Simulation summary

According to r2SCAN, Gd3InTa12O36 (Cm) (remark: the magnetic order is undecided) has a magnetic moment of 0.1 μ_B/atom.